{"formula": "isolated neutral Fe–Hg diatomic system", "case": "lowest electronic state found, classical scattering by the repulsive part of the potential, by centre-of-mass energy", "xc": "scalar-relativistic MP2", "remark": "not checked against measurements; less sure, as one determinant describes the pair poorly", "momentum-transfer cross section (at 100 eV) [Å²]": 4.64, "momentum-transfer cross section (at 300 eV) [Å²]": 2.88}
{"formula": "isolated neutral Li–Pd diatomic system", "case": "lowest electronic state found, classical scattering by the repulsive part of the potential, by centre-of-mass energy", "xc": "scalar-relativistic ωB97M-V", "remark": "not checked against measurements", "momentum-transfer cross section (at 100 eV) [Å²]": 1.92, "momentum-transfer cross section (at 300 eV) [Å²]": 1.02, "momentum-transfer cross section (at 1000 eV) [Å²]": 0.449, "momentum-transfer cross section (at 3000 eV) [Å²]": 0.179}
{"formula": "an isolated pair of neutral Zr and In atoms", "case": "lowest electronic state found, classical scattering by the repulsive part of the potential, by centre-of-mass energy", "xc": "scalar-relativistic PBE0", "remark": "not checked against measurements", "momentum-transfer cross section (at 100 eV) [Å²]": 5.24, "momentum-transfer cross section (at 300 eV) [Å²]": 3.25, "momentum-transfer cross section (at 1000 eV) [Å²]": 1.83, "momentum-transfer cross section (at 3000 eV) [Å²]": 0.981}
{"formula": "isolated neutral Na–Ir diatomic system", "case": "lowest electronic state found, classical scattering by the repulsive part of the potential, by centre-of-mass energy", "xc": "scalar-relativistic ωB97M-V", "remark": "not checked against measurements", "momentum-transfer cross section (at 100 eV) [Å²]": 3.60, "momentum-transfer cross section (at 300 eV) [Å²]": 2.20, "momentum-transfer cross section (at 1000 eV) [Å²]": 1.13, "momentum-transfer cross section (at 3000 eV) [Å²]": 0.567}
{"formula": "isolated neutral Be–I diatomic system", "case": "lowest electronic state found, classical scattering by the repulsive part of the potential, by centre-of-mass energy", "xc": "scalar-relativistic PBE0", "remark": "not checked against measurements; the basis may hold a barely bound electron too tightly", "momentum-transfer cross section (at 3000 eV) [Å²]": 0.255}
{"formula": "an isolated pair of neutral Mn and Sb atoms", "case": "lowest electronic state found, classical scattering by the repulsive part of the potential, by centre-of-mass energy", "xc": "scalar-relativistic PBE0", "remark": "not checked against measurements", "momentum-transfer cross section (at 100 eV) [Å²]": 4.56, "momentum-transfer cross section (at 300 eV) [Å²]": 2.81, "momentum-transfer cross section (at 1000 eV) [Å²]": 1.47, "momentum-transfer cross section (at 3000 eV) [Å²]": 0.776}
{"formula": "isolated neutral Al–Kr diatomic system", "case": "lowest electronic state found, classical scattering by the repulsive part of the potential, by centre-of-mass energy", "xc": "scalar-relativistic CCSD(T)", "remark": "not checked against measurements", "momentum-transfer cross section (at 100 eV) [Å²]": 3.79, "momentum-transfer cross section (at 300 eV) [Å²]": 2.05, "momentum-transfer cross section (at 1000 eV) [Å²]": 1.00, "momentum-transfer cross section (at 3000 eV) [Å²]": 0.457}
{"formula": "isolated neutral Rb–Pb diatomic system", "case": "lowest electronic state found, classical scattering by the repulsive part of the potential, by centre-of-mass energy", "xc": "scalar-relativistic MP2", "remark": "not checked against measurements", "momentum-transfer cross section (at 100 eV) [Å²]": 5.76, "momentum-transfer cross section (at 300 eV) [Å²]": 3.59, "momentum-transfer cross section (at 1000 eV) [Å²]": 2.02, "momentum-transfer cross section (at 3000 eV) [Å²]": 1.10}
{"formula": "isolated neutral Ti–La diatomic system", "case": "lowest electronic state found, classical scattering by the repulsive part of the potential, by centre-of-mass energy", "xc": "scalar-relativistic PBE0", "remark": "not checked against measurements", "momentum-transfer cross section (at 100 eV) [Å²]": 4.48, "momentum-transfer cross section (at 300 eV) [Å²]": 2.79, "momentum-transfer cross section (at 1000 eV) [Å²]": 1.46, "momentum-transfer cross section (at 3000 eV) [Å²]": 0.763}
{"formula": "an isolated pair of neutral Ne and I atoms", "case": "lowest electronic state found, classical scattering by the repulsive part of the potential, by centre-of-mass energy", "xc": "scalar-relativistic PBE0", "remark": "not checked against measurements", "momentum-transfer cross section (at 100 eV) [Å²]": 3.49, "momentum-transfer cross section (at 300 eV) [Å²]": 2.13, "momentum-transfer cross section (at 1000 eV) [Å²]": 1.04, "momentum-transfer cross section (at 3000 eV) [Å²]": 0.489}
{"formula": "an isolated pair of neutral Ca and Au atoms", "case": "lowest electronic state found, classical scattering by the repulsive part of the potential, by centre-of-mass energy", "xc": "scalar-relativistic Hartree-Fock", "remark": "not checked against measurements", "momentum-transfer cross section (at 100 eV) [Å²]": 4.50, "momentum-transfer cross section (at 300 eV) [Å²]": 2.79, "momentum-transfer cross section (at 1000 eV) [Å²]": 1.55, "momentum-transfer cross section (at 3000 eV) [Å²]": 0.813}
{"formula": "isolated neutral In–Sn diatomic system", "case": "lowest electronic state found, classical scattering by the repulsive part of the potential, by centre-of-mass energy", "xc": "scalar-relativistic CCSD(T)", "remark": "not checked against measurements", "momentum-transfer cross section (at 100 eV) [Å²]": 5.45}
{"formula": "isolated neutral Ga–Ir diatomic system", "case": "lowest electronic state found, classical scattering by the repulsive part of the potential, by centre-of-mass energy", "xc": "scalar-relativistic LDA", "remark": "not checked against measurements", "momentum-transfer cross section (at 100 eV) [Å²]": 4.46, "momentum-transfer cross section (at 300 eV) [Å²]": 2.91, "momentum-transfer cross section (at 1000 eV) [Å²]": 1.67, "momentum-transfer cross section (at 3000 eV) [Å²]": 0.942}
{"formula": "isolated neutral S–Rb diatomic system", "case": "lowest electronic state found, classical scattering by the repulsive part of the potential, by centre-of-mass energy", "xc": "scalar-relativistic CCSD(T)", "remark": "not checked against measurements", "momentum-transfer cross section (at 100 eV) [Å²]": 4.09, "momentum-transfer cross section (at 300 eV) [Å²]": 2.39, "momentum-transfer cross section (at 1000 eV) [Å²]": 1.13, "momentum-transfer cross section (at 3000 eV) [Å²]": 0.535}
{"formula": "isolated neutral Te–Pb diatomic system", "case": "lowest electronic state found, classical scattering by the repulsive part of the potential, by centre-of-mass energy", "xc": "scalar-relativistic PBE0", "remark": "not checked against measurements", "momentum-transfer cross section (at 100 eV) [Å²]": 6.07, "momentum-transfer cross section (at 300 eV) [Å²]": 4.01, "momentum-transfer cross section (at 1000 eV) [Å²]": 2.35, "momentum-transfer cross section (at 3000 eV) [Å²]": 1.31}
{"formula": "isolated neutral P–Ga diatomic system", "case": "lowest electronic state found, classical scattering by the repulsive part of the potential, by centre-of-mass energy", "xc": "scalar-relativistic LDA", "remark": "not checked against measurements", "momentum-transfer cross section (at 100 eV) [Å²]": 3.06, "momentum-transfer cross section (at 300 eV) [Å²]": 1.81, "momentum-transfer cross section (at 1000 eV) [Å²]": 0.946, "momentum-transfer cross section (at 3000 eV) [Å²]": 0.444}